Simulation summary

[r²SCAN] Ga2Al3Sb5 (#8), point defect Ge(Ga) (site 1 of 2), 1 in 6: calculated widest gap near the Fermi level = 0.334 eV, calculated gap between filled and empty levels = 0.000 eV